- Sc0.7Al0.3O1.5/InSb interface: r²SCAN with hybrid band edges (remark: a learned potential made the glass; this method failed its lab check) electron barrier 3.36 eV, hole barrier 2.921 eV
- Ti/ZrO2 interface: r2SCAN (remark: a learned potential made the glass; this method failed a lab check: effective work function on HfO₂) effective work function 3.736 eV
- Fe(110) on IrSi(011) (MnP structure): r²SCAN+rVV10 work of separation 4.06 J/m², work of adhesion (at most twice the metal's surface energy) 4.06 J/m², contact angle 65 degrees, spacing 1.78 Å
- Ir (111) bonded to ilmenite-type MgTiO3 (10−14): r²SCAN+rVV10 (remark: this method failed a lab check: a work of adhesion's change between two substrates) work of separation 1.25 J/m², work of adhesion (at most twice the metal's surface energy) 1.25 J/m², contact angle 125 degrees